Calculated properties

Task: estimate the PBE0@PBE result for β-Ge3N4(0001) surface (thickness t = 7.7 Å).
Answer: computed smallest direct gap 2.809 eV

Q: What does LDA give for a neutral Al vacancy in Ga3AlO6 (R3) (40-atom cell)?
A: The net spin moment of the cell is 3 μB and the largest spin moment on one atom is 0.418 μB.

Task: estimate the vdW-DF-C09 result for a 2D sheet of WV2MoO10 (P-4) (thickness 1 layer).
Answer: ionization energy 5.48 eV

Q: What does HSEsol give for a 2D sheet of HfTiS4 (P2/m) (2L) (remark: doubtful: the step to a band edge, which was taken from another method's bands, may not hold here)?
A: The electron affinity is 5.52 eV.